Relaxed structures from a DFT study of a Si vacancy near the interface of HfO2/SiO2 on Si(001)

They can include metastable forms and reference structures, such as a clean host or a free molecule. Learned potentials proposed many of the starting structures, and made any amorphous part.

A periodic cell (H8Hf66O260Si243, charge -1, net moment 1 μB), relaxed in HSE06:
577
Lattice="10.8885 10.8885 0 -10.8885 10.8885 0 1.0762 -0.3654 37.9438" pbc="T T T"
O -8.042 13.611 0.148
O 2.852 13.612 0.143
O -2.574 8.109 0.197
O -2.573 19 0.202
Si -1.43 9.26 0.264
Si -6.863 14.732 0.293
Si 4.03 14.734 0.289
Si -1.428 20.15 0.266
Si 1.591 1.723 0.424
Si 2 7.048 0.376
Si -6.79 9.384 0.428
Si 4.098 9.384 0.425
Si 1.595 12.613 0.421
Si 2.002 17.937 0.376
Si -3.69 6.969 0.494
Si -3.689 17.86 0.499
Si -1.717 3.568 0.615
Si -3.388 12.678 0.585
Si 7.503 12.679 0.578
Si -1.717 14.456 0.622
Si 0.237 8.142 1.545
Si 0.239 19.031 1.546
Si -8.067 10.937 1.622
Si 2.824 10.938 1.62
Si 3.018 5.457 1.718
Si -5.259 8.186 1.744
Si 5.627 8.191 1.745
Si -2.411 10.895 1.716
Si 8.475 10.9 1.716
Si -5.225 13.663 1.664
Si 5.667 13.663 1.657
Si 3.024 16.344 1.716
Si -2.584 5.381 1.794
Si -2.584 16.271 1.801
Si 0.093 2.759 1.854
Si 0.099 13.646 1.853
Si -1.111 6.788 2.99
Si -9.37 9.53 2.997
Si 1.52 9.531 2.992
Si -3.863 9.562 3.045
Si 7.024 9.57 3.045
Si -6.628 12.261 2.979
Si 4.265 12.265 2.974
Si -1.108 17.68 2.994
Si -3.971 4.105 3.15
Si 1.548 4.157 3.067
Si -6.55 6.794 3.124
Si 4.332 6.8 3.123
Si 1.556 15.043 3.065
Si -1.117 1.293 3.191
Si -1.109 12.175 3.187
Si -3.973 14.995 3.155
Si -2.554 2.71 4.435
Si 0.198 5.487 4.436
Si -7.984 8.184 4.378
Si -2.493 8.153 4.365
Si 2.899 8.191 4.38
Si -5.268 10.907 4.377
Si 5.619 10.916 4.38
Si -7.974 13.624 4.372
Si -2.547 13.591 4.426
Si 2.924 13.624 4.372
Si 0.207 16.374 4.432
Si -2.493 19.052 4.363
Si -5.248 5.458 4.532
Si 5.631 5.466 4.529
Si -10.645 10.835 4.489
Si 0.251 10.831 4.49
Si 1.59 1.371 5.781
Si -1.172 4.094 5.772
Si 4.237 4.079 5.79
Si -3.838 6.824 5.803
Si 1.55 6.848 5.771
Si 7.046 6.836 5.792
Si -6.614 9.536 5.753
Si -1.162 9.489 5.781
Si 4.271 9.547 5.753
Si -3.917 12.246 5.764
Si 1.601 12.256 5.778
Si 6.965 12.256 5.777
Si -1.164 14.976 5.758
Si 4.247 14.965 5.796
Si 1.56 17.73 5.771
Si -1.166 20.387 5.787
Si 0.196 2.73 7.125
Si 2.89 5.471 7.115
Si -5.239 8.18 7.127
Si 5.646 8.194 7.12
Si -7.951 10.902 7.145
Si -2.536 10.874 7.091
Si 8.346 10.889 7.104
Si -5.263 13.613 7.117
Si 0.208 13.613 7.113
Si 5.618 13.613 7.148
Si -2.507 16.334 7.143
Si 2.906 16.356 7.122
Si 0.196 19.047 7.148
Si -2.503 5.449 7.18
Si 0.193 8.161 7.162
Si 2.939 10.905 7.161
Si -1.181 12.241 8.44
Si -1.189 1.362 8.467
Si -3.906 4.077 8.504
Si 1.546 4.117 8.476
Si -6.612 6.809 8.486
Si 4.275 6.811 8.459
Si -9.333 9.529 8.485
Si -3.874 9.54 8.481
Si 1.553 9.531 8.499
Si 7.008 9.549 8.487
Si -6.589 12.264 8.499
Si 4.291 12.264 8.539
Si -3.9 14.965 8.468
Si 1.556 15 8.47
Si -1.156 17.697 8.51
Si -1.148 6.819 8.553
Si 2.948 2.789 9.809
Si 5.62 5.442 9.812
Si 2.936 8.172 9.842
Si 8.348 8.172 9.848
Si -5.205 10.91 9.835
Si 0.148 10.878 9.823
Si 11.042 10.868 9.816
Si -2.549 13.575 9.805
Si 0.204 16.332 9.847
Si -5.261 5.447 9.86
Si 0.219 5.451 9.892
Si -7.958 8.184 9.853
Si -2.536 8.198 9.886
Si 5.674 10.899 9.876
Si 8.33 13.583 9.86
Si 2.918 13.67 9.851
Si 1.56 1.381 11.043
Si 1.513 12.276 11.101
Si -1.226 14.982 11.12
Si -1.216 4.093 11.175
Si 4.344 4.072 11.236
Si -3.922 6.827 11.211
Si 1.613 6.813 11.243
Si 6.985 6.781 11.161
Si -6.547 9.547 11.175
Si 4.328 9.511 11.196
Si 9.684 9.531 11.238
Si -3.904 12.269 11.24
Si 1.551 17.714 11.205
Si -1.204 9.575 11.28
Si 7.01 12.224 11.302
Si 4.29 14.997 11.273
Si 0.17 2.665 12.394
Si -7.909 11.005 12.384
Si 2.932 10.957 12.395
Si 0.106 13.585 12.435
Si -2.678 16.202 12.481
Si -2.569 5.467 12.553
Si 3.032 5.486 12.605
Si 5.671 8.123 12.585
Si -5.226 8.199 12.622
Si 0.207 8.183 12.558
Si -5.055 13.763 12.626
Si 2.937 16.422 12.6
Si 0.16 19.046 12.568
Si 8.315 10.806 12.711
Si -2.598 10.92 12.693
Si 5.65 13.61 12.655
Si 1.536 4.046 13.672
Si -9.25 9.618 13.688
Si 1.487 14.965 13.702
Si 1.619 9.616 13.757
Si -6.532 12.291 13.833
Si -1.305 17.635 13.808
Si -1.176 6.827 13.903
Si 4.246 12.186 13.919
Si 9.774 12.228 13.88
Si -6.667 6.953 14.041
Si -1.303 12.426 13.964
Si 6.99 15.019 14.006
Si 4.454 6.757 14.085
Si 6.97 9.379 14.136
Si -3.908 9.513 14.134
Si 2.661 2.523 15.003
Si 0.041 5.187 15.02
Si 2.586 13.423 15.038
Si -0.017 16.138 15.023
Si 0.562 0.227 15.097
Si -2.17 2.979 15.15
Si 3.297 8.698 15.185
Si -7.652 8.827 15.191
Si 5.082 10.36 15.192
Si -5.826 10.46 15.18
Si 0.449 11.155 15.151
O -3.683 15.255 15.248
Si -5.054 5.788 15.289
Si -2.406 14.187 15.287
Si 6.374 5.798 15.405
Si 8.051 7.596 15.413
Si -2.666 7.866 15.438
O 1.616 1.389 15.553
O -1.052 4.092 15.628
O 1.499 12.329 15.575
O -3.844 6.784 15.741
O -1.09 15.072 15.706
H 0.815 5.816 16.112
H 0.757 16.833 16.079
O 3.081 3.348 16.347
O 3.046 14.214 16.385
O 0.299 10.291 16.549
O 8.182 13.093 16.489
O -2.784 13.2 16.535
O 0.255 21.207 16.499
H 5.367 10.777 16.596
H -5.546 10.873 16.587
O 2.484 8.663 16.654
O 5.125 16.299 16.709
O 2.429 19.603 16.656
O 5.53 5.658 16.814
O -1.995 8.106 16.934
O -2.182 18.757 16.941
Si 1.283 9.389 17.49
Si 1.209 20.319 17.476
Si 2.63 3.466 17.889
Si 2.6 14.273 17.933
O 6.501 14.455 17.892
O 1.1 4.047 18.037
O -0.847 5.945 17.984
Si 7.886 13.623 17.983
O -0.809 16.807 18.044
Si -3.031 13.637 18.065
O -4.417 14.465 18.113
O 1.086 14.878 18.083
Si 5.327 15.541 18.106
O 0.208 19.223 18.129
Si 5.399 4.776 18.15
Si -1.1 7.534 18.167
O 0.331 8.28 18.185
Si -1.173 18.376 18.163
O -1.636 3.495 18.459
O 3.855 4.374 18.488
O -1.647 14.369 18.543
O 2.711 2.009 18.578
Si -0.364 4.524 18.611
O -8.998 10.351 18.631
O 2.677 12.794 18.555
O 3.845 15.088 18.611
O 1.968 10.272 18.666
Si -0.36 15.381 18.669
O -3.378 12.356 18.957
O 7.487 12.417 18.96
O -4.948 5.573 19.292
O 5.934 5.674 19.386
Si -8.827 11.728 19.471
Si 2.067 11.655 19.5
O -1.856 7.775 19.617
O -1.898 18.635 19.63
O 0.573 1.364 19.879
O 0.566 12.164 19.885
O -4.209 10.073 19.983
O 6.694 10.094 19.975
O -0.161 4.74 20.192
Si 7.557 11.457 20.241
O -0.136 15.612 20.244
Si -3.339 11.429 20.257
O 9.152 11.173 20.435
O -1.75 11.137 20.484
Si -4.505 5.193 20.802
O -7.964 11.51 20.82
O 2.93 11.49 20.854
Si -4.502 16.099 20.864
Si -0.478 1.068 21.041
O -3.062 4.545 21.086
Si -0.483 11.927 21.061
O -3.061 15.439 21.122
Si -1.683 8.002 21.213
Si -1.69 18.881 21.221
Hf -4.886 8.798 21.298
Hf 6.017 8.81 21.291
O 5.28 15.061 21.445
O -4.512 6.665 21.505
O -5.605 15.054 21.464
O 6.378 6.672 21.586
O -0.524 8.954 21.628
O -3.815 12.108 21.635
O 7.092 12.111 21.635
O -0.53 19.844 21.607
O 3.264 5.781 21.68
O 3.251 16.665 21.677
Hf -1.162 4.488 21.803
Hf -1.164 15.366 21.836
O -0.85 2.435 21.906
O -6.734 8.245 21.882
O 4.175 8.248 21.905
O -0.844 13.308 21.909
O -3.03 8.562 22.037
O 7.861 8.574 22.048
O -1.566 6.586 22.058
O -1.566 17.477 22.084
O 2.845 3.175 22.168
Si 3.888 4.387 22.208
O 1.576 7.728 22.153
O 2.85 14.057 22.177
Si 3.889 15.275 22.2
O 1.563 18.612 22.151
O 0.183 0.302 22.31
O 0.187 11.183 22.338
Si 3.033 7.21 22.382
Si 3.021 18.095 22.375
O -5.467 10.268 22.575
O 5.442 10.263 22.576
Hf -7.761 11.945 22.733
Hf 3.132 11.943 22.763
O 0.393 4.825 23.147
Hf 0.712 9.252 23.132
Hf 0.703 20.144 23.118
O 0.392 15.711 23.167
Hf -3.304 6.646 23.32
O -8.286 9.987 23.267
O 2.611 9.979 23.285
Hf -3.3 17.541 23.358
Hf -4.31 11.751 23.519
Hf 6.588 11.753 23.519
O -6.01 12.825 23.563
O 4.891 12.83 23.567
O 1.595 1.837 23.719
O 1.594 12.727 23.733
O -4.414 5.024 23.831
O -4.412 15.909 23.846
Hf -0.444 1.563 23.936
O 3.842 4.61 23.862
O -2.029 4.883 23.944
O 3.845 15.505 23.855
O -5.004 7.623 24.043
Hf -0.444 12.448 23.952
O -2.477 12.889 24.01
O 8.413 12.887 24.008
O -2.029 15.777 23.973
O 3.353 18.12 24.047
O 3.357 7.224 24.054
O 5.89 7.622 24.095
Hf -6.443 9.217 24.127
Hf 4.46 9.208 24.13
Hf 1.842 3.846 24.178
Hf 1.849 14.736 24.187
Hf -0.46 6.05 24.727
O 0.581 7.844 24.663
O -0.243 10.627 24.736
O 10.643 10.63 24.723
Hf -0.455 16.943 24.743
O 0.587 18.737 24.659
O -2.158 7.454 24.781
O -2.144 18.357 24.806
O -4.662 10.169 24.891
O 6.23 10.175 24.895
Hf 5.046 5.928 25.007
Hf -3.385 14.509 25.028
Hf 7.507 14.513 25.016
Hf 5.048 16.825 24.992
O -7.169 11.22 25.082
O 3.721 11.233 25.079
O 0.118 3.076 25.256
O 0.121 13.965 25.267
O 1.376 5.498 25.459
O -4.32 12.581 25.52
O 6.577 12.585 25.525
O 1.382 16.389 25.468
Hf -6.358 13.086 25.695
Hf 4.541 13.09 25.703
O 2.712 3.021 25.895
O 2.719 13.911 25.901
O -5.305 14.903 25.949
O 5.591 14.913 25.937
Hf 2.16 7.331 26.015
O -7.174 8.787 26.031
O 3.711 8.789 26.03
Hf 2.164 18.222 26.013
O -4.189 6.289 26.333
O 6.708 6.276 26.345
O 3.754 6.04 26.518
O -2.275 9.78 26.52
O 8.618 9.785 26.53
O 3.761 16.929 26.512
O -1.099 6.013 26.605
O -1.093 16.899 26.62
Hf -2.583 7.594 26.78
Hf 8.307 7.595 26.799
Hf -0.355 10.44 26.791
Hf 10.538 10.448 26.783
Hf -4.056 10.66 26.75
Hf 6.836 10.661 26.754
O 1.464 0.787 26.859
O -2.899 3.771 26.913
O 1.286 9.135 26.877
Hf -7.862 10.483 26.918
Hf 3.027 10.485 26.915
O 1.462 11.673 26.863
O -2.901 14.652 26.924
O 1.285 20.024 26.876
O -0.952 1.473 27.047
O -0.956 12.355 27.049
Hf 0.941 2.725 27.16
Hf 0.94 13.61 27.167
O -6.197 11.813 27.353
O 4.697 11.808 27.352
O -4.382 8.845 27.565
O 6.51 8.843 27.567
Hf -4.376 4.933 27.897
Hf -4.374 15.818 27.913
O -0.909 7.948 28.02
O -0.914 18.832 28.036
O 1.944 6.914 28.071
O 1.951 17.807 28.07
O -0.499 3.929 28.202
O -3.628 12.041 28.182
O 7.263 12.045 28.183
O -0.5 14.81 28.21
O 2.243 3.799 28.323
O 2.241 14.688 28.326
Hf -2.013 13.394 28.387
Hf 8.876 13.402 28.382
Hf 3.383 5.481 28.501
O -2.859 6.188 28.546
O -5.981 14.594 28.494
O 4.91 14.589 28.475
Hf 3.383 16.37 28.496
O -2.859 17.07 28.562
Hf -0.928 5.872 28.745
O -5.668 6.415 28.849
Hf -0.927 16.753 28.757
O 5.219 6.418 28.853
O -8.112 9.729 28.882
O 2.778 9.73 28.88
O -0.263 10.34 28.872
O 10.628 10.342 28.864
Hf 0.836 8.523 28.978
Hf 0.834 19.41 28.979
Hf -5.294 12.782 29.205
Hf 5.595 12.785 29.202
O 0.923 1.881 29.36
Hf -5.119 8.353 29.393
Hf 5.767 8.355 29.395
O 0.923 12.767 29.364
O -3.588 14.36 29.418
O 7.3 14.368 29.411
O -5.483 10.504 29.655
O 5.406 10.505 29.655
O -7.16 12.411 29.903
O 3.73 12.413 29.9
O 0.177 6.948 30.111
O 0.187 17.831 30.115
Hf 2.356 2.985 30.205
Hf 2.356 13.874 30.207
O -1.619 12.766 30.275
O 9.269 12.77 30.267
O 2.889 5.12 30.381
O -3.51 8.232 30.378
O 7.377 8.231 30.378
O 2.898 16.006 30.38
Hf -7.278 10.383 30.531
Hf 3.61 10.385 30.53
Hf 0.006 11.382 30.587
Hf 10.893 11.384 30.581
O -1.343 4.654 30.762
O -1.344 15.542 30.767
O -6.468 8.501 30.903
O 4.418 8.502 30.904
O 0.905 9.367 30.886
O 0.899 20.256 30.884
O 5.855 13.392 31.246
O -5.032 13.386 31.251
Hf -2.959 14.136 31.407
Hf 7.929 14.139 31.401
O 1.941 0.854 31.606
O 1.944 11.744 31.607
O 1.066 3.693 31.67
O 1.067 14.585 31.671
Si -3.171 8.416 31.944
Si 7.718 8.416 31.944
Si -0.302 4.502 31.976
Si -0.302 15.391 31.982
O 3.515 3.399 32.062
O -3.814 4.93 32.09
Hf 0.276 7.872 32.143
O 3.513 14.286 32.064
O -3.815 15.816 32.095
Hf 0.277 18.761 32.144
O -1.713 7.851 32.193
O -1.712 18.739 32.191
O 2.404 7.222 32.261
O -3.415 9.958 32.332
O 7.472 9.958 32.329
O -1.005 10.991 32.281
O 9.882 10.994 32.275
O 2.405 18.112 32.26
Hf 2.521 5.196 32.465
Si -6.06 13.491 32.516
Si 4.83 13.492 32.514
Hf 2.522 16.086 32.464
O 0.359 5.82 32.615
O -3.066 12.601 32.638
O 7.82 12.603 32.63
O 0.359 16.71 32.62
O -7.681 9.847 32.702
O 3.21 9.848 32.704
O -4.374 7.596 32.76
O 6.516 7.596 32.761
Si -2.47 11.143 32.936
Si 8.416 11.145 32.929
O -6.645 12.012 32.876
O 4.248 12.012 32.873
O 4.737 16.852 32.95
O 4.737 5.964 32.952
Hf -6.827 7.964 32.966
Hf 4.06 7.964 32.967
Si -8.154 11.368 32.996
Si 2.739 11.37 32.997
O -1.107 3.599 33.09
Si -4.504 5.948 33.1
Si 6.385 5.948 33.103
O -1.106 14.486 33.094
O 0.292 8.718 33.934
O -5.463 14.194 33.857
O 5.428 14.196 33.854
O 0.291 19.608 33.935
O 1.914 0.785 34.314
O 1.917 11.676 34.313
O 2.445 5.22 34.422
O 2.448 16.109 34.421
O -3.699 5.845 34.512
O -3.699 16.735 34.515
O -2.619 10.963 34.557
O 8.269 10.966 34.55
Si -0.9 3.44 34.75
O 3.42 7.632 34.819
Si -0.899 14.328 34.755
O 3.422 18.52 34.819
O 0.622 2.883 35.095
O 0.624 13.773 35.098
O -1.629 7.459 35.248
O 3.484 2.521 35.337
O -1.259 4.91 35.3
O -2.092 13.395 35.268
O 3.485 13.413 35.334
O 8.794 13.396 35.263
O -1.26 15.798 35.304
O -1.627 18.347 35.25
Si 2.447 6.469 35.444
Si -0.138 8.139 35.368
Si -5.781 13.673 35.386
Si 5.109 13.675 35.383
Si 2.449 17.358 35.444
Si -0.137 19.028 35.37
Si 1.953 1.946 35.457
Si -2.407 6.06 35.485
O -4.686 12.457 35.519
O 6.202 12.457 35.516
Si 1.955 12.836 35.457
Si -2.407 16.95 35.489
Si -3.074 12.134 35.572
Si 7.814 12.134 35.567
O 0.94 6.991 35.723
O 0.942 17.881 35.723
O -0.09 9.214 36.611
O -5.46 14.673 36.631
O 5.432 14.676 36.627
O -0.089 20.103 36.613
O 1.866 1.247 36.912
O 2.865 5.904 36.906
O 1.87 12.136 36.91
O 2.866 16.792 36.907
O -3.036 6 36.977
O -3.035 16.891 36.981
O -2.743 11.681 37.073
O 8.147 11.679 37.067
H -0.165 3.621 37.225
H -5.07 9.591 37.16
H 5.817 9.589 37.154
H -0.171 14.507 37.23
O -6.799 7.89 37.894
O 4.089 7.89 37.895
